Simulation summary

a single Mg adatom at an A step (with a square microfacet) of Hf(0001)
functional: DFT-PBEsol
minimum Hf distance at the step's foot: 3.05 Å
magnitude of the Hirshfeld spin moment at the step's foot: 0.00 Bohr magnetons